Simulation summary

At the r²SCAN+SOC level, orthorhombic Fe5Al (space group Cmmm, #65) shows an orbital contribution to the Al magnetic moment with spins oriented along the c axis of -0.002 μB and an Al orbital magnetic moment (spin quantization axis along b) of -0.002 μB.

According to r²SCAN+SOC, NbMnPd6 (space group P4/mmm) has an orbital contribution to the Mn magnetic moment with spins oriented along the c axis of 0.014 μB and an orbital moment μL of Mn for spins parallel to the a axis of 0.013 μB.

According to r²SCAN+SOC, RhPt4Cu7 (space group P-3m1) has an orbital moment μL of Rh for spins parallel to the a axis of 0.050 μB.

According to r²SCAN+SOC, orthorhombic Mo3MnB3 (space group Cmcm, #63) has an orbital moment μL of Mn for spins parallel to the a axis of 0.039 μB and a Mn orbital magnetic moment (spin quantization axis along b) of 0.029 μB.

At the r²SCAN+SOC level, orthorhombic YTiCo11 (space group Imm2, #44) shows an orbital contribution to the Y magnetic moment with spins oriented along the c axis of -0.021 μB, an orbital contribution to the Ti magnetic moment with spins oriented along the c axis of -0.024 μB, an orbital moment μL of Y for spins parallel to the a axis of -0.018 μB and an orbital moment μL of Ti for spins parallel to the a axis of -0.025 μB.

At the r²SCAN+SOC level, monoclinic Ag2Cr2SiS6 (space group C2/m, #12) shows a Cr orbital moment for magnetization along [1 0 −0.12] of -0.016 μB and a Cr orbital magnetic moment (spin quantization axis along b) of -0.018 μB.

At the r²SCAN+SOC level, tetragonal CrMn2Ir (space group P4/mmm, #123) shows an orbital contribution to the Mn magnetic moment with spins oriented along the c axis of 0.031 μB, an orbital contribution to the Ir magnetic moment with spins oriented along the c axis of 0.046 μB, a Mn orbital magnetic moment (spin quantization axis along [110]) of 0.033 μB and an Ir orbital magnetic moment (spin quantization axis along [110]) of 0.043 μB.

At the r²SCAN+SOC level, tetragonal Y3Fe2 (space group P4/mbm, #127) shows an orbital contribution to the Fe magnetic moment with spins oriented along the c axis of 0.057 μB and an orbital moment μL of Fe for spins parallel to the a axis of 0.056 μB.

At the r²SCAN+SOC level, tetragonal SrCa2LaCo (space group P4/mmm, #123) shows an orbital contribution to the Sr magnetic moment with spins oriented along the c axis of 0.005 μB, an orbital contribution to the La magnetic moment with spins oriented along the c axis of 0.009 μB, an orbital moment μL of Sr for spins parallel to the a axis of -0.001 μB and an orbital moment μL of La for spins parallel to the a axis of -0.024 μB.

According to r²SCAN+SOC, tetragonal Y2MnO2Se2 (space group P-4m2, #115) has an orbital contribution to the Mn magnetic moment with spins oriented along the c axis of 0.012 μB and an orbital moment μL of Mn for spins parallel to the a axis of 0.016 μB.

According to r²SCAN+SOC, hexagonal LaMn2Al9 (space group P6/mmm, #191) has an orbital contribution to the Mn magnetic moment with spins oriented along the c axis of 0.016 μB and an orbital moment μL of Mn for spins parallel to the a axis of 0.018 μB.

According to r²SCAN+SOC, rhombohedral Mg2FeAsO6 (space group R3, #146) has a Fe orbital moment for magnetization along [0.06 1 0.02] of 0.016 μB and a Fe orbital moment for magnetization along [1 0.41 0.33] of 0.016 μB.

At the r²SCAN+SOC level, orthorhombic FeAl2 (space group Cmcm, #63) shows an orbital contribution to the Fe magnetic moment with spins oriented along the c axis of 0.033 μB and a Fe orbital magnetic moment (spin quantization axis along b) of 0.033 μB.

At the r²SCAN+SOC level, rhombohedral MnSn3Br8 (space group R-3m, #166) shows a Mn orbital moment for magnetization along [−0.81 0.81 1] of 0.014 μB and a Mn orbital magnetic moment (spin quantization axis along [110]) of 0.014 μB.

According to r²SCAN+SOC, cubic HfFeRhSn (space group F-43m, #216) has an orbital moment μL of Fe for spins parallel to the a axis of 0.049 μB and an orbital moment μL of Rh for spins parallel to the a axis of 0.006 μB.

At the r²SCAN+SOC level, ZnMn3O7 (space group R-3) shows an orbital contribution to the Mn magnetic moment with spins oriented along the c axis of -0.014 μB.

According to r²SCAN+SOC, monoclinic CoIr2Te6 (space group C2/m, #12) has a Co orbital moment for magnetization along [1 0 0.89] of 0.067 μB and an Ir orbital moment for magnetization along [1 0 0.89] of 0.001 μB.

According to r²SCAN+SOC, cubic Mn2FeGe (space group F-43m, #216) has a Fe orbital magnetic moment (spin quantization axis along [1 −1 1]) of 0.053 μB, a Ge orbital magnetic moment (spin quantization axis along [1 −1 1]) of -0.002 μB, a Fe orbital magnetic moment (spin quantization axis along [110]) of 0.051 μB and a Ge orbital magnetic moment (spin quantization axis along [110]) of 0.001 μB.

At the r²SCAN+SOC level, monoclinic LaFe3Al9 (space group C2/m, #12) shows a La orbital magnetic moment (spin quantization axis along b) of -0.003 μB and a La orbital moment for magnetization along [1 0 0.86] of -0.008 μB.

According to r²SCAN+SOC, tetragonal Co2NiRh (space group I4/mmm, #139) has an orbital contribution to the Ni magnetic moment with spins oriented along the c axis of 0.042 μB, an orbital contribution to the Rh magnetic moment with spins oriented along the c axis of 0.051 μB and an orbital moment μL of Rh for spins parallel to the a axis of 0.061 μB.

According to r²SCAN+SOC, monoclinic V3Mo2Cr2 (space group C2/m, #12) has a Mo orbital moment for magnetization along [0.48 0 1] of -0.002 μB, a Cr orbital moment for magnetization along [0.48 0 1] of -0.013 μB and a Cr orbital moment for magnetization along [−0.04 0 1] of -0.013 μB.

At the r²SCAN+SOC level, MgMn2B6 (space group Immm) shows a Mn orbital magnetic moment (spin quantization axis along b) of 0.010 μB and an orbital contribution to the Mn magnetic moment with spins oriented along the c axis of -0.004 μB.

According to r²SCAN+SOC, tetragonal CrPt6Zn (space group P4/mmm, #123) has an orbital moment μL of Cr for spins parallel to the a axis of 0.124 μB.

At the r²SCAN+SOC level, monoclinic Pd5Pt (space group C2/m, #12) shows a Pt orbital moment for magnetization along [0.14 0 1] of 0.251 μB and a Pt orbital magnetic moment (spin quantization axis along b) of 0.232 μB.